Simulation summary

Compound & Symmetry & System & Functional & Remark & Result \\
\hline
Pd3Sb2 & Ibam, no. 72 & (010) surface plane, 5.4 Å slab & r²SCAN & - & surface energy 0.6 J/m2 \\
ordered Mg0.2Cd0.4Hg0.4S & Imm2, no. 44 & neutral mercury vacancy (VHg) (site 2 of 2), 30-atom supercell, referenced to the pure elements & r²SCAN+D4 & doubtful: it includes the strain energy of another functional's geometry & defect formation energy 3.2 eV \\
Ca4AuAgN2 & Amm2, no. 38 & (010) surface plane, 7.0 Å slab & r²SCAN & - & ionization energy 3.2 eV \\
BaZnSe2 & P4_2/m, no. 84 & - & r²SCAN & - & mean electron mass 0.33 m_e \\
Ca2PtAu & Amm2, no. 38 & (010) surface plane, 3.9 Å slab & r²SCAN+SOC & doubtful & density of states within about 0.2 eV of the Fermi level 0.609 states/eV per atom \\
Pd2SnSe3 & P-3, no. 147 & neutral interstitial neon (Ne_i), 36-atom supercell, referenced to the pure elements & GGA-PBEsol & - & defect formation energy 1.9 eV \\
K2Pd3Se4 & Fmmm & (110) surface, 5.5 Å film & HISS & - & ionization energy 4.0 eV \\
ordered Mg0.5Zn0.5Hf2O5 & Amm2, no. 38 & - & r²SCAN & - & mean electron mass 0.53 m_e \\
Ta2Nb2TiC5 & R3m, no. 160 & zirconium substitutional on niobium (ZrNb) (site 2 of 2), substitution level 1/8 & HSE06 & - & substitution energy -0.5 eV \\
Cs2NaCrF6 & Fm-3m, no. 225 & - & r²SCAN & - & largest spin moment on one atom 2.562 μB \\
GeSiN2O & Pmm2, no. 25 & neutral oxygen vacancy (VO) (next to 2 Si), 40-atom supercell, referenced to the pure elements & HSE06 & - & defect formation energy 5.6 eV \\
cubic ZnO2 & - & scandium substitutional on zinc (ScZn), substitution level 1/16 & r²SCAN+D3(BJ)-ATM & - & net spin moment of the cell 1 μB; largest spin moment on one atom 0.109 μB \\
La4Bi2AsN2 & C2/m, no. 12 & indium substitutional on bismuth (InBi), substitution level 1/6 & GGA-PBEsol & - & density of states within about 0.4 eV of the Fermi level 0.294 states/eV per atom \\
CaAl2Se2Te2 & Cccm, no. 66 & - & LDA & - & hole mass (harmonic mean over directions) 0.460 m_e \\
PtAu5Ag4 & P4/mmm, no. 123 & nickel substitutional on silver (NiAg) (site 1 of 2), substitution level 1/16 & r²SCAN+rVV10 & - & density of states within about 0.4 eV of the Fermi level 0.392 states/eV per atom \\
MgIrSn & P4/nmm & - & HSE06 & - & volume 19 Å³/atom \\
Co2Pt2NiAl & P4mm, no. 99 & (110) surface plane, 7.6 Å slab & EAM (force field) & - & surface energy 2.1 J/m2 \\
Nb4CoNi7 & P-3m1, no. 164 & - & GGA-PBEsol & - & density 9.357 g/cm³; mean distance to the nearest neighbour 2.476 Å; lattice constant a 4.724 Å; lattice constant c 7.727 Å; mean distance from Co to its 6 nearest neighbours 2.374 Å; mean distance from Ni to its 6 nearest neighbours 2.366 Å \\
PbCu2O2 & I4_1/amd, no. 141 & - & SG4 & doubtful & hole mass (harmonic mean over directions) 0.914 m_e \\
Ba2TiMnSe6 & P-3m1 & (10-10) surface, 6.0 Å film & SevenNet-0 (machine-learned potential) & not the ground state & surface energy 0.2 J/m2 \\
MgRh2Ni & I-4m2, no. 119 & - & OFR2 & - & density of states within about 0.2 eV of the Fermi level 1.078 states/eV per atom; mean Fermi velocity 2.034 10⁵ m/s \\
La5Ga2 & C2/c, no. 15 & (001) surface plane, 8.7 Å slab & GGA-PBEsol & - & surface energy 0.9 J/m2 \\
ZrAg2 & I4/mmm, no. 139 & - & LDA & doubtful: it includes the strain energy of another functional's geometry & energy of formation -0.1 eV/atom \\
SrAgCu2Sb2 & P-3m1, no. 164 & (10-10) surface plane, 11.4 Å slab & GGA-PBEsol & - & calculated band gap 0.0 eV \\